Simulation summary

Task: estimate the Boltzmann equation in r²SCAN result for Ho$_{2}$CF$_{2}$ in No. 164.
Answer: r2SCAN BTE coherent share of κ$_{lat}$ at 300 K 4 %, directionally averaged lattice contribution to the thermal conductivity at 300 K (DFT, r2SCAN) 6.7 W m⁻¹ K⁻¹, highest-to-lowest directional ratio of lattice thermal conductivity κ$_{l}$ at 300 K obtained by solving the BTE with r2SCAN force constants 1.61, lattice thermal conductivity along the least conductive direction at 300 K (BTE, r2SCAN) 4.77 W m⁻¹ K⁻¹ and mean relative phonon linewidth at 300 K (r2SCAN) 2.6 %

Q: What does Boltzmann equation in r²SCAN give for Sm$_{2}$VO$_{4}$(PO$_{4}$) in No. 12?
A: The r2SCAN BTE coherent share of κ$_{lat}$ at 300 K is 5 %, the directionally averaged lattice contribution to the thermal conductivity at 300 K (DFT, r2SCAN) is 7.59 W m⁻¹ K⁻¹, the highest-to-lowest directional ratio of lattice thermal conductivity κ$_{l}$ at 300 K obtained by solving the BTE with r2SCAN force constants is 1.59, the lattice thermal conductivity along the least conductive direction at 300 K (BTE, r2SCAN) is 5.80 W m⁻¹ K⁻¹ and the mean relative phonon linewidth at 300 K (r2SCAN) is 1.7 %.

Q: What does Boltzmann equation in r²SCAN give for lithium nitridotungstate in No. 137?
A: The r2SCAN BTE coherent share of κ$_{lat}$ at 300 K is 6 %, the directionally averaged lattice contribution to the thermal conductivity at 300 K (DFT, r2SCAN) is 9.3 W m⁻¹ K⁻¹, the highest-to-lowest directional ratio of lattice thermal conductivity κ$_{l}$ at 300 K obtained by solving the BTE with r2SCAN force constants is 1.01, the lattice thermal conductivity along the least conductive direction at 300 K (BTE, r2SCAN) is 9.24 W m⁻¹ K⁻¹ and the mean phonon Γ/ω at 300 K (r2SCAN BTE) is 1.6 %.

Q: What does r²SCAN give for Lu$_{3}$AlO$_{6}$ in No. 148?
A: The r2SCAN BTE coherent share of κ$_{lat}$ at 300 K is 4 %, the highest-to-lowest directional ratio of lattice thermal conductivity κ$_{l}$ at 300 K obtained by solving the BTE with r2SCAN force constants is 1.13, the lattice thermal conductivity along the least conductive direction at 300 K (BTE, r2SCAN) is 10.60 W m⁻¹ K⁻¹, the mean phonon Γ/ω at 300 K (r2SCAN BTE) is 1.5 %, the max. principal κ$_{L}$ (300 K, BTE, r2SCAN) is 11.94 W m⁻¹ K⁻¹ and the mean free path above which phonons carry half of the heat at 300 K (Boltzmann transport, r²SCAN) is 127.4 nm.

Task: estimate the r²SCAN result for SrTaF$_{7}$ in No. 11.
Answer: r2SCAN BTE coherent share of κ$_{lat}$ at 300 K 30 %, κ$_{L}$,max/κ$_{L}$,min (r2SCAN, 300 K) 1.2, minimum over directions of the r2SCAN lattice thermal conductivity (LTC) at 300 K 1.06 W m⁻¹ K⁻¹, mean relative phonon linewidth at 300 K (r2SCAN) 5.2 %, max. principal κ$_{L}$ (300 K, BTE, r2SCAN) 1.22 W m⁻¹ K⁻¹ and mean free path above which phonons carry half of the heat at 300 K (Boltzmann transport, r²SCAN) 3.4 nm

Q: What does r²SCAN give for Sr3GaN3 in P63/m?
A: The r2SCAN BTE coherent share of κ$_{lat}$ at 300 K is 4 %, the highest-to-lowest directional ratio of lattice thermal conductivity κ$_{l}$ at 300 K obtained by solving the BTE with r2SCAN force constants is 1.52, the lattice thermal conductivity along the least conductive direction at 300 K (BTE, r2SCAN) is 4.43 W m⁻¹ K⁻¹, the mean phonon Γ/ω at 300 K (r2SCAN BTE) is 2.2 %, the max. principal κ$_{L}$ (300 K, BTE, r2SCAN) is 6.74 W m⁻¹ K⁻¹ and the mean free path above which phonons carry half of the heat at 300 K (Boltzmann transport, r²SCAN) is 46.5 nm.

Task: estimate the Boltzmann equation in r²SCAN result for CaCo$_{2}$PtO$_{6}$ in No. 5.
Answer: r2SCAN BTE coherent share of κ$_{lat}$ at 300 K 1 % and average κ$_{L}$ at 300 K (BTE, r2SCAN) 20.48 W m⁻¹ K⁻¹

Task: estimate the r²SCAN result for double perovskite Sr$_{2}$LuBiO$_{6}$.
Answer: r2SCAN BTE coherent share of κ$_{lat}$ at 300 K 11 % and four-phonon scattering rate of heat-carrying phonons normalized to their total rate at 300 K (Boltzmann equation, r2SCAN functional) 10 %

Task: estimate the Boltzmann equation in r²SCAN result for huntite CaMg$_{3}$(CO$_{3}$)$_{4}$.
Answer: r2SCAN BTE coherent share of κ$_{lat}$ at 300 K 18 %, directionally averaged lattice contribution to the thermal conductivity at 300 K (DFT, r2SCAN) 3.45 W m⁻¹ K⁻¹, highest-to-lowest directional ratio of lattice thermal conductivity κ$_{l}$ at 300 K obtained by solving the BTE with r2SCAN force constants 1.21, lattice thermal conductivity along the least conductive direction at 300 K (BTE, r2SCAN) 3.23 W m⁻¹ K⁻¹ and mean phonon Γ/ω at 300 K (r2SCAN BTE) 2.3 %